DFT results

compound & symmetry & system & method & shear modulus [GPa] & Young's modulus [GPa] & lab value \\
\hline
hexagonal nickel selenide & P6$_{3}$/mmc & - & PBE & 23 & 65 & - \\
CeVO$_{4}$ (cerium vanadate) & I4$_{1}$/amd & - & r2SCAN+U & 37 & 101 & - \\
zinc rhodium selenide ZnRh$_{2}$Se$_{4}$ & Fd$\bar{3}$m & - & r2SCAN & 39 & 104 & - \\
HoOI & P4/nmm & - & r2SCAN+rVV10 & 27 & 65 & - \\
W2CoOs4Ir & Amm2 & - & r2SCAN & 221.6 & 556 & - \\
YLi$_{2}$RbF$_{6}$ & C2/m & - & r2SCAN & 28 & 70 & - \\
MgZrCu2 & P4/mmm & no spin & r2SCAN & 45 & 119 & - \\
Eu-Ir-Cu compound Eu$_{2}$IrCu$_{3}$ & R$\bar{3}$m & - & r2SCAN & 36 & 96 & - \\
CsPSO$_{6}$ & P2$_{1}$ & - & r2SCAN+rVV10 & 11 & 29 & - \\
platinum rhodium oxide PtRh$_{2}$O$_{5}$ & C2/c & - & r2SCAN & 85 & 226 & - \\
Zn$_{2}$AlSi$_{2}$N$_{5}$ & P2$_{1}$ & - & PBE & 116 & 289 & - \\
lanthanum europium cobalt oxide LaEuCo$_{2}$O$_{6}$ & Pmn2$_{1}$ & - & r2SCAN & 93 & 239 & - \\
lanthanum nickel boride La$_{3}$Ni$_{2}$B$_{14}$ & I4/mmm & - & r2SCAN & 111.9 & 277 & - \\
scandium nickel phosphide ScNiP & Pnma & - & r2SCAN & 97 & 241 & - \\
praseodymium aluminum silicide Pr$_{2}$Al$_{5}$Si & Amm2 & - & r2SCAN & 50 & 122 & - \\
sodium platinum arsenide Na$_{2}$PtAs$_{2}$ & Cmcm & - & r2SCAN+rVV10 & 12 & 32 & - \\
orthorhombic calcium titanate & Pnma & - & r2SCAN & 113 & 283 & shear modulus 104 GPa (perovskite, isotropic aggregate value) \\
Hf-Os-Pt compound Hf$_{3}$Os$_{2}$Pt$_{7}$ & P4/mmm & - & r2SCAN & 130 & 334 & - \\
ReTa$_{3}$S$_{6}$ & Pm & - & r2SCAN & 60 & 152 & - \\
scandium tungsten oxide ScW$_{2}$O$_{6}$ & P4$_{2}$/mnm & - & r2SCAN & 102 & 271 & - \\
nickel beryllium boride NiBeB$_{2}$ & Amm2 & - & PBE & 73 & 195 & - \\
niobium molybdenum nitride Nb$_{3}$Mo$_{2}$N$_{6}$ & P$\bar{6}$m2 & - & PBE & 205 & 507 & - \\
CaSi$_{2}$ (calcium disilicide) & I4$_{1}$/amd & - & PBE & 36 & 91 & - \\
Ru$_{3}$As$_{4}$Te$_{2}$ & P2$_{1}$/c & - & r2SCAN & 99 & 241 & - \\